Computed values

compound  space group  case  method  remark  result
CdSnSi2O7  C2  +1.5% biaxial strain in the (001) plane, other dimensions held  MACE-MPA-0 (machine-learned potential)  -  E(ε) − E(0) 5.444 meV/atom; average in-plane stress (tensile positive) 4.568 GPa
BiSbSe₂Te  R3m  under biaxial strain of +0.75% in the (0001) plane  PBE+D3(BJ)  -  E(ε) − E(0) 0.774 meV/atom; average in-plane stress (tensile positive) 0.568 GPa
Ge₃Se₄Sn  Pm  under biaxial strain of -1.5% in the (001) plane  rev-vdW-DF2  -  E(ε) − E(0) 3.402 meV/atom; average in-plane stress (tensile positive) -1.434 GPa
YGaN2  P3m1  -2.4% biaxial strain in the (0001) plane  LDA (VWN)  doubtful: it includes the strain energy of another functional's geometry  E(ε) − E(0) 1.096 meV/atom
beta-MoSi2  P6222  +3% biaxial strain in the (0001) plane  PBEsol  -  E(ε) − E(0) 30.24 meV/atom; average in-plane stress (tensile positive) 11.33 GPa
Ta2InSnS4  P-6m2  -1.5% uniaxial strain along [0001]  PET-OMat-S (machine-learned potential)  -  E(ε) − E(0) 1.763 meV/atom; uniaxial stress (tension positive) -1.769 GPa
Ge₄Si₃Sn  P-43m  under biaxial strain of -0.75% in the (111) plane  CHGNet 0.3.0 (machine-learned potential)  -  E(ε) − E(0) 0.371 meV/atom; average in-plane stress (tensile positive) -0.361 GPa
Ge₂NiRu  P4/mmm  +3% (001) biaxial strain, out-of-plane dimension fixed  SevenNet-0 (machine-learned potential)  -  E(ε) − E(0) 20.69 meV/atom; average in-plane stress (tensile positive) 7.243 GPa
PtAgCuAl  Pmmm  +1% uniaxial strain along [010], other dimensions held  EAM (force field)  doubtful: it relaxed to a cell whose proportions differ from the given one's by over 8%  E(ε) − E(0) 0.844 meV/atom; uniaxial stress (tension positive) 1.779 GPa
GeSbScTe₄  I-4m2  +1.5% [001] uniaxial strain  PBE  -  E(ε) − E(0) 1.938 meV/atom; uniaxial stress (tension positive) 1.328 GPa
Mg₃O₈Zn₅  Pm  strained +0.75% in shear between [001] and [010]  PBEsol+D3  -  E(ε) − E(0) 0.075 meV/atom; shearing stress (τ) 0.271 GPa
MoS₂Te₂W  P-6m2  -4.5% [1-100] uniaxial strain  rev-vdW-DF2  -  E(ε) − E(0) 24.73 meV/atom; uniaxial stress (tension positive) -8.171 GPa